When MoSiC2 [No. 115] (under 7.5 GPa) is calculated with LDA, the electronic DOS in a window of about ±0.2 eV centered on the Fermi energy is 0.671 states/eV per atom and the average Fermi velocity is 3.936 10⁵ m/s.
We ran LDA on SbAlP2 [No. 115] (under 2 GPa) and found that its electronic DOS in a window of about ±0.2 eV centered on the Fermi energy is 0.383 states/eV per atom and its average Fermi velocity is 5.428 10⁵ m/s.